DFT results

The reaction Y(CH3)3* → Y vacancy + Y(CH3)3(g) at a top Y atom (originally bonded to 3 O and 3 F) on fluorinated (111)-oriented slab of bixbyite Y2O3 with 3.1 × 10¹⁴ fluorine atoms per cm² (surface unit cell of 1.94 nm²) was studied in rev-vdW-DF2//r²SCAN+rVV10 (remark: not checked against measurements; a state may be metastable), where its energy change on desorption of the etch product equals 6.95 eV.

The reaction Zn(NMe2)* + Cl* → Zn vacancy + ZnCl(NMe2)(g) at a top Zn atom (originally bonded to 4 Cl) on δ-ZnCl2 (100) slab (surface unit cell of 1.82 nm²) was studied in r²SCAN+rVV10 (remark: not checked against measurements), where its energy change on desorption of the etch product equals 3.19 eV.

Within ωB97M-V//r²SCAN+rVV10, the reaction Ga(NMe2)* + 2 F* → Ga vacancy + GaF2(NMe2)(g) at a top Ga atom (originally bonded to 3 F and 2 O) on fluorinated β-Ga2O3(010), with 11.6 F per nm² (1.37 nm² cell) (remark: not checked against measurements; the surface is metastable, as it has a lower form) is found to have an energy change on desorption of the etch product of 5.66 eV.

Within HSE06-D3(BJ)//r²SCAN+rVV10, the reaction Al(CH3)3* → Al vacancy + Al(CH3)3(g) at a top Al atom (originally bonded to 4 F and 2 O) on amorphous AlOF (in a rebuilt form of the surface, 1.39 nm² cell) (remark: not checked against measurements; a state may be metastable; one site of one small amorphous model) is found to have an energy change on desorption of the etch product of 2.33 eV.